Crystal, System, Method, Remark, "Mean shift of the O K-edge absorption onset for the 3 sites coordinated by 2 Ga and 2 Zn, relative to the same atom in the defect-free structure [eV]", "Mean shift of the O K-edge absorption onset for the 4 sites coordinated by 2 In and 1 Ga, relative to the same atom in the defect-free structure [eV]", "Shift of the onset of the O K-edge absorption (relative to the same atom without the defect, mean over the 9 sites where it's bonded to 2 In, 1 Ga and 1 Zn) [eV]", "Mean shift of the O K-edge absorption onset for the 6 sites coordinated by 3 In and 1 Ga, relative to the same atom in the defect-free structure [eV]", "Mean shift of the O K-edge absorption onset for the 4 sites coordinated by 3 In and 1 Zn, relative to the same atom in the defect-free structure [eV]", "Mean shift of the O K-edge absorption onset for the 6 sites coordinated by 1 In and 2 Ga, relative to the same atom in the defect-free structure [eV]"
a-InGaZnO4, O atom (of those within 4 Å) whose 1s level changes most at an O vacancy (charge +2), LAK with a full core hole on r²SCAN geometries, such values missed their lab check; a learned potential made the glass; some sites include a lasting rearrangement of the glass, -0.34, -0.39, 0.00, 0.01, -0.26, 0.17